Computed values

Crystal; Method; Remark; Energy of formation (E_form) [eV atom⁻¹]
amorphous Ge17Si15As10Te58 (at.%); r2SCAN+D3; a learned potential made the glass; 0.0470